Calculated properties

La2Cu4GeSbP2 [I212121]
functional: r2SCAN+SOC
remark: doubtful: it includes the strain energy of another functional's geometry
ΔH_mix relative to La2Cu4GeSb3 (P-4m2) and La2Cu4GeP3 (P-4m2): 1.256 meV atom⁻¹